First-principles data

Q: What does r²SCAN+rVV10 give for the reaction Al-O + CH3OH → Al-OCH3 + H-O of one molecule with one Al-O bond in LaAlO3 (amorphous) (at one 1.72 Å bond picked as typical, with the attacked Al bonded to 4 O, and the leaving O to 1 Al and 2 La at angles of 127° and 127° to the bond, before the molecule comes) (remark: a learned potential made the glass)?
A: The Bader charge of the attacked Al is 2.47 e and the Bader charge of the leaving O is -1.54 e.